DFT results

Calculations on the band of the rock of CH3 bonded to Si (mixed with the antisymmetric Si-C stretch of CH3 bonded to Si; the 2nd highest in wavenumber of 3 such; 2 modes per cell) at the reacting site after the step N-H* + SiMe3(NMe2) → N-SiMe3* + HNMe2 on Si(100)-(2×1) surface made up of H–Si–Si–NH2 dimers with all NH2 groups on one side of the row (1.2 nm² per periodic cell) with PBEsol (remark: not checked against measurements; the product may have lower forms; rough, from few k-points) yield a sum of the two in-plane components of the infrared intensity per cell of 55 km/mol.

Calculations on the band of the rock of CH2 bonded to two Mo and O (mixed with the twist of CH2 bonded to two Mo and O; one mode per cell) at the reacting site after the step OMe* → H2C=O* + H* (earlier: OMe is adsorbed alone) on bare Mo(110) (1.1 nm² cell) with r²SCAN+rVV10 (remark: not checked against measurements; the product may have lower forms) yield an IR intensity per cell from the dynamic dipole normal to the surface of 0.0 km/mol.

Calculations on the band of the O-H stretch of hydrogen-bonded OH bonded to two La (one mode per cell) at the reacting site before the step O-H* + MoO2Cl2 → O-MoO2Cl* + HCl on hydroxylated hexagonal La2O3(0001) with 10.0 × 10¹⁴ OH per cm² (1.2 nm² per periodic cell) with r²SCAN+rVV10 (remark: not checked against measurements; one of several forms of this termination) yield an IR intensity per cell from the dynamic dipole normal to the surface of 5.1 km/mol.

With PBEsol, we obtain for the band of the bend of OH bonded to two Hf (the higher in wavenumber of 2 such; one mode per cell) at the reacting site after the step N-H* + SiMe3(NMe2) → N-SiMe3* + HNMe2 on aminated monoclinic HfO2(001) bearing 3.8 μ-NH2 and 3.8 μ-OH per nm² (1.1 nm² per periodic cell) (remark: not checked against measurements; the product may have lower forms) an IR intensity per cell from the dynamic dipole normal to the surface of 0.3 km/mol.

Calculations on the band of the symmetric Mo-O stretch of O bonded to Mo and Zr (one mode per cell) at the reacting site after the step O-H* + MoO2Cl2 → O-MoO2Cl* + HCl on hydroxylated (-111) surface of monoclinic ZrO2 with 4.5 bridging OH groups per nm² (1.3 nm² per periodic cell) with PBEsol (remark: not checked against measurements; the product may have lower forms) yield an IR intensity per cell from the dynamic dipole normal to the surface of 46 km/mol.

Calculations on the band of the bend of OH bonded to Si (mixed with the Si-O stretch of OH bonded to Si; motion of the slab's own bonds; the 3rd highest in wavenumber of 3 such; one mode per cell) at the reacting site after the step O-Ru(C5H5)(CO)2* + H2O → O-Ru(OH)(CO)2* + CpH (earlier: RuCpEt(CO)2 binds at O-H and loses Et as C2H6) on α-cristobalite SiO2(101) surface with 4.9 single silanol groups per nm² (1.6 nm² per periodic cell) with PBEsol (remark: not checked against measurements; the product may have lower forms) yield an IR intensity per cell from the dynamic dipole normal to the surface of 35 km/mol.

Calculations on the band of the C-C stretch of CH bonded to two C (mixed with the bend of CH bonded to two C and Ru; C-C stretch of CH bonded to two C and Ru; one mode per cell) at the reacting site before the step C5H5* + H* → CpH (earlier: CpH dissociates at a bond to H) on clean (0001) surface of ruthenium (1.0 nm² per periodic cell) with rev-vdW-DF2 (remark: not checked against measurements) yield an IR intensity per cell from the dynamic dipole normal to the surface of 0.0 km/mol.

Calculations on the band of the C-H stretch of CH3 bonded to N (the lower in wavenumber of 2 such; one mode per cell) at the reacting site after the step Hf(NEtMe)4 → Hf(NEtMe)3* + NEtMe* on bare Ge(100), with buckled dimers (p(2×2)) (1.3 nm² cell) with rev-vdW-DF2 (remark: not checked against measurements; the product may have lower forms) yield an IR intensity per cell from the dynamic dipole normal to the surface of 1.0 km/mol.